DFT results

formula  case  theory  remark  result
oxygen vacancy near the a-Al₂O₃/a-InGaZn₄O₇ interface  6.4 Å into the amorphous InGaZn4O7 from interface 1, total charge 0, reaction: the O vacancy + H2 → 2 H on its cations  RPBE  one path at one site in one model; not checked against measurements  forward reaction barrier 0.90 eV; reverse energy barrier 1.05 eV; energy of reaction (final minus initial state) -0.15 eV
SiO₂/Si₀.₇₅Ge₀.₂₅(110) interface with the Si₀.₇₅Ge₀.₂₅ strained to Si  Si dangling bond (backed by three Si, a centre of the Pb family) near the interface, 0.9 Å into the Si0.75Ge0.25 from interface 1, total charge 0, reaction: Si• + H2 → Si-H + H  RPBE  one path at one site in one model; the released atom ends up bonded, not free; the reactants have a lower arrangement; the same calculation in HSE06 missed its lab check  forward reaction barrier 0.72 eV
N DB with two Si back bonds near the Si₃N₄/Al₀.₂₅Ga₀.₇₅N interfaces on the polar faces  5.2 Å into the amorphous Si3N4 from interface 1, the metal face, (0001), of Al0.25Ga0.75N against Si3N4, total charge 0, reaction: N• + H2 → N-H + H  DFT-r2SCAN  one path at one site in one model; not checked against measurements  forward reaction barrier 0.64 eV; reverse energy barrier 0.71 eV; energy of reaction (final minus initial state) -0.07 eV
V_O near the a-Al₂O₃/β-Ga₂O₃(-201) interface  1.1 Å into the β-Ga2O3 from interface 1, total charge +1, reaction: H in the O vacancy → the vacancy + H on a nearby anion  HISS  one path at one site in one model; not checked against measurements  forward reaction barrier 1.76 eV
an N vacancy near the interface of Al2O3 on GaN(0001)  4.1 Å into the GaN from interface 1, the Ga face, (0001), of GaN against Al2O3, total charge +2, reaction: H in the N vacancy → the vacancy + H on a nearby anion  DFT-r2SCAN  one path at one site in one model; not checked against measurements  forward reaction barrier 2.27 eV
Si3≡Si• dangling bond near the HfSiO₄/Si(001) interface  0.6 Å into the Si from interface 1, the upper (001) face of Si against HfSiO4, total charge 0, reaction: Si• + H2 → Si-H + H  LC-ωPBE  one path at one site in one model; the released atom ends up bonded, not free; the same calculation in HSE06 missed its lab check  forward reaction barrier 1.03 eV
an As dangling bond (backed by one As, one Ga and one In) near the interface of Al2O3 on As-terminated In0.5Ga0.5As(001)  1.4 Å into the In0.5Ga0.5As from interface 2, the lower As-terminated (001) face of In0.5Ga0.5As against Al2O3, total charge 0, reaction: among the atoms of As• + HF, a step that breaks As-H and forms As-H  DFT-HSE06  one path at one site in one model; a more direct path may be much lower; the dangling bond's spin starts on another atom; more than one step, with one saddle converged; not checked against measurements  forward reaction barrier 2.15 eV
an O vacancy near the interface of amorphous HfO2 on amorphous InGaZn4O7  6.7 Å into the amorphous InGaZn4O7 from interface 1, total charge 0, reaction: the O vacancy + H2 → 2 H on its cations  DFT-HSE06  one path at one site in one model; not checked against measurements  forward reaction barrier 1.48 eV; reverse energy barrier 0.72 eV; energy of reaction (final minus initial state) 0.76 eV
Si dangling bond bonded to two O atoms and one Si atom near the interface between SiO₂ and Si(110)  1.4 Å into the amorphous SiO2 from interface 1, total charge -1, reaction: Si-H + H in a bond of the channel → bare Si + H2  DFT-HSE06  one path at one site in one model; the bonds that change differ from those named; this method missed its lab check  forward reaction barrier 1.78 eV
Si dangling bond with two Si and one O back bonds near the Si(001)/Al₂O₃ interface  0.6 Å into the Si from interface 1, the upper (001) face of Si against Al2O3, total charge +1, reaction: Si-H + H in a bond of the channel → bare Si + H2  DFT-HSE06  one path at one site in one model; an end point may not be fully relaxed; more than one step, with one saddle converged; this method missed its lab check  forward reaction barrier 0.91 eV
undercoordinated C atom with three Si neighbours near the interface of 4H-SiC/SiO₂ on the polar faces of the 4H-SiC  0.8 Å into the 4H-SiC from interface 2, the C face, (000-1), of 4H-SiC against SiO2, total charge 0, reaction: C-H → bare C + H on a nearby anion  RPBE  one path at one site in one model; the same calculation in HSE06 missed its lab check  forward reaction barrier 2.55 eV; reverse energy barrier 0.06 eV; energy of reaction (final minus initial state) 2.49 eV
Si3≡Si• dangling bond near the HfO₂/Si(001) interface  0.7 Å into the Si from interface 2, the lower (001) face of Si against HfO2, total charge 0, reaction: Si• + HCl → Si-Cl + H  HISS  one path at one site in one model; the bonds that change differ from those named; the released atom ends up bonded, not free; an end point may not be fully relaxed; not checked against measurements  forward reaction barrier 0.19 eV
oxygen vacancy near the Si₄O₅N₂/Si(001) interface  0.3 Å into the amorphous Si4O5N2 from interface 1, total charge 0, reaction: Si-Si + HF → Si-F + H-Si  r2SCAN+rVV10  one path at one site in one model; the reactants have a lower arrangement; not checked against measurements  forward reaction barrier 0.34 eV; energy of reaction (final minus initial state) -2.31 eV
a Ga dangling bond (backed by three N) near the interface of SiO2 on the polar faces of Al0.25Ga0.75N  0.6 Å into the Al0.25Ga0.75N from interface 1, the metal face, (0001), of Al0.25Ga0.75N against SiO2, total charge 0, reaction: Ga• + H2 → Ga-H + H  DFT-HSE06  one path at one site in one model; the H2 is bound to the site; the released atom ends up bonded, not free; not checked against measurements  forward reaction barrier 1.07 eV; reverse energy barrier 0.97 eV; energy of reaction (final minus initial state) 0.09 eV
near-interface regular oxygen atom, a-Al₂O₃ on a-In₃GaZn₂O₈  2.8 Å into the amorphous In3GaZn2O8 from interface 2, total charge +1, reaction: O-H → H on another O, sought towards the channel's middle  DFT-r2SCAN  one path at one site in one model; not checked against measurements  forward reaction barrier 0.09 eV; reverse energy barrier 0.17 eV; energy of reaction (final minus initial state) -0.09 eV
Si DB with N_2O backbonding near the Si₂N₂O/Si(001) interface  3.4 Å into the amorphous Si2N2O from interface 2, total charge 0, reaction: Si-H + H′2 → Si-H′ + HH′  DFT-HSE06  one path at one site in one model; not checked against measurements  forward reaction barrier 2.41 eV; reverse energy barrier 2.41 eV; energy of reaction (final minus initial state) 0.00 eV
oxygen vacancy near the a-HfO₂/a-In₃GaZn₂O₈ interface  2.9 Å into the amorphous In3GaZn2O8 from interface 1, total charge 0, reaction: the O vacancy + H2 → 2 H on its cations  HISS  one path at one site in one model; the reactants have a lower arrangement; not checked against measurements  forward reaction barrier 1.17 eV; energy of reaction (final minus initial state) -0.26 eV
an N vacancy near the interface of Si3N4 on the polar faces of GaN  6.0 Å into the GaN from interface 2, the N face, (000-1), of GaN against Si3N4, total charge +1, reaction: the N vacancy + H2 → 2 H on its cations  HISS  one path at one site in one model; the H2 is bound to the site; the start is hardly a minimum; not checked against measurements  forward reaction barrier 0.04 eV; energy of reaction (final minus initial state) -2.04 eV
threefold-coordinated Si atom bonded to two Ge and one O close to the interface between a HfO₂/SiO₂ bilayer and Si₀.₇₅Ge₀.₂₅(001) epitaxially strained to Si  0.4 Å into the Si0.75Ge0.25 from interface 4, the lower (001) face of Si0.75Ge0.25 against SiO2, total charge 0, reaction: Si-H → H in one of that atom's back bonds  DFT-r2SCAN  one path at one site in one model; the same calculation in HSE06 missed its lab check  forward reaction barrier 1.89 eV; reverse energy barrier 0.12 eV; energy of reaction (final minus initial state) 1.77 eV
regular In-O bond near the interface of a-Al₂O₃ deposited on bixbyite In₂O₃(001)  0.3 Å into the amorphous Al2O3 from interface 1, total charge 0, reaction: In-O + H2 → In-H + H-O  DFT-r2SCAN  one path at one site in one model; the bonds that change differ from those named; not checked against measurements  forward reaction barrier 0.23 eV
oxygen vacancy near the a-SiO₂/a-InGaZnO₄ interface  1.2 Å into the amorphous InGaZnO4 from interface 2, total charge +1, reaction: H in the O vacancy → the vacancy + H on a nearby anion  DFT-r2SCAN  one path at one site in one model; not checked against measurements  forward reaction barrier 1.00 eV
regular Hf-O bond near the interface of monoclinic HfO2(001) on amorphous SiO2  0.3 Å into the monoclinic HfO2 from interface 1, total charge 0, reaction: Hf-O + HF → Hf-F + H-O  DFT-HSE06  one path at one site in one model; the bonds that change differ from those named; not checked against measurements  forward reaction barrier 0.33 eV; reverse energy barrier 0.40 eV; energy of reaction (final minus initial state) -0.07 eV
a regular O atom near the interface of amorphous HfO2 on amorphous InGa3Zn2O8  1.0 Å into the amorphous HfO2 from interface 1, total charge +1, reaction: O-H → H on another O, sought towards the channel's middle  DFT-HSE06  one path at one site in one model; not checked against measurements  forward reaction barrier 0.18 eV; reverse energy barrier 0.36 eV; energy of reaction (final minus initial state) -0.18 eV
a regular Ge-Ge bond near the interface of GeO2 on Ge(001)  1.1 Å into the Ge from interface 1, total charge 0, reaction: Ge-Ge + H2O → Ge-OH + H-Ge  HISS  one path at one site in one model; not checked against measurements  forward reaction barrier 3.00 eV; reverse energy barrier 1.38 eV; energy of reaction (final minus initial state) 1.62 eV